crystal; system; theory; distance from the P atom to its nearest neighbour, Hf (charge -3) [Å]; displacement of the P atom from the lattice site (charge -3) [Å]
monoclinic hafnium oxide; point defect P_{O}, 4e site, 3 Hf + 1 O neighbors, mean distance 2.19 Å; DD-RSH-CAM; 2.38; 1.29